Simulation summary

Crystal & Space group & Case & Functional & Remark & Result \\
\hline
beta-FeB & Pnma, orthorhombic & (001) surface, 8.0 Å slab & PBEsol & - & density of states within about 0.2 eV of the Fermi energy 0.642 states/eV per atom; spin polarisation of the electronic states near the Fermi level -34.14 %; maximum site-projected spin moment 2.126 Bohr magnetons \\
SnGe & F-43m & (110) surface, 4.4 Å film, hydrogen-capped & PW91 & - & VBM depth below vacuum 5.00 eV \\
zinc-blende CdSe & - & (110) surface, 8.7 Å slab & r²SCAN & - & surface energy 0.35 J m-2 \\
InTe & R3m, rhombohedral & isolated sheet, 2 ML & PBE+D3(BJ) & - & cleaving energy 0.32 J m-2 \\
BaSnO2 & P2_1/c, monoclinic & (010) surface, 16.4 Å slab & HSE06@PBE & - & computed lowest direct bandgap 2.564 eV \\
WAlN2 & P3m1, trigonal & - & SevenNet-0 (machine-learned potential) & - & formation energy -0.60 eV per atom \\
ordered GaTe0.5Se0.5 & P-6m2, hexagonal & Sb dopant on a Te site, 1 of 8 replaced & PBE+D3(BJ) & doubtful & net μ_spin per cell 0.298 Bohr magnetons; maximum site-projected spin moment 0.018 Bohr magnetons \\
HfCoNiSi2 & I-4m2 & (100) surface, 5.6 Å film & PBEsol & - & work function Φ 4.66 eV \\
PdAuSn6Bi2 & P2, monoclinic & - & PBEsol & - & unit-cell parameter a 6.558 angstrom; length of lattice vector b 6.558 angstrom; unit-cell parameter c 6.685 angstrom; density ρ 9.436 g cm⁻³; nearest-neighbor distance averaged over all atoms 2.825 angstrom; conventional unit cell angle β 118.7 deg \\
Ga2AlP2Sb & P3m1, trigonal & (11-20) surface, 6.0 Å slab & PBEsol & - & surface energy 0.72 J m-2 \\
Mo2N & R-3m, rhombohedral & (10-11) surface, 4.9 Å slab & PBEsol & - & nearest-neighbor distance averaged over all atoms 2.048 angstrom; slab thickness d between the centres of the outermost atoms 3.037 angstrom; smallest interatomic separation 2.025 angstrom \\
LaYAl2O6 & R32, rhombohedral & - & PBEsol & - & computed maximum gap around the Fermi energy 4.490 eV; computed ε(lowest unoccupied) − ε(highest occupied) 4.490 eV \\